Simulation summary

At the r²SCAN level, C on Si's site with added H near the interface of pseudomorphic Si0.75Ge0.25 on Si(001) (3.4 angstroms inside the silicon from interface 1) (remark: one site in one model; not checked against measurements) shows a passivation reaction energy (negative if exothermic) exchanging atoms with H2 molecules (Fermi level at mid-gap of Si0.75Ge0.25) of 0.57 eV.
According to ωB97X-D3(BJ), gaseous Ta(CH2SiMe3)Cl4⁻ (doublet, anion of: tetrachloro(trimethylsilylmethyl)tantalum) has a largest Cl-Ta-Cl angle of 179 degrees.
According to r²SCAN ΔSCF on HSE06 geometries, a Si atom (bonded to 3 Si at 2.37 to 2.38 Å; 2.1 Å from the defect's centre; 7.4 Å into the Si0.75Ge0.25 from the Si0.75Ge0.25/SiO2 interface at the channel's lower face) at a Si vacancy (charge -2; 7.3 Å into the Si0.75Ge0.25 from the Si0.75Ge0.25/SiO2 interface at the channel's upper face) in a stack of HfO2/SiO2/Si0.75Ge0.25(001) (channel strained to Si) (remark: atoms' shifts narrowly missed their lab check; one small model of the interface; the alloy is an ordered stand-in; an unsure alignment; the frozen core made Si's shifts 12% too large in test molecules; not converged with the cell's size) has a core-level Si 2p binding-energy shift (relative to the same atom without the defect) of -1.34 eV.
At the harmonic transition-state theory on rev-vdW-DF2 level, the Si2H6* → SiH3SiH2* + H* step on Ni/Si-terminated NiSi(111) carrying 1.3 preadsorbed N,N'-diisopropylacetamidinate (iPr-amd) ligands per nm² (1.54 nm² cell, iPr-amd: N,N'-diisopropylacetamidinate) (remark: this method missed its lab check on clean surfaces' barriers; the layer rearranges into a higher form than its reference, and a lower one may exist; the barrier may be far too high, as the top wasn't joined to the reactant; no saddle, as the path falls straight to the products) shows a log10 of the backward rate constant in s⁻¹ (300 °C, per site at unit coverages) of -0.2.